Simulation summary

1T-TaTe2 in P-3m1 / rev-vdW-DF2 / density of states within about 0.2 eV of the Fermi energy 0.643 states/eV per atom / mean magnitude of the group velocity on the Fermi surface 4.610 10⁵ m/s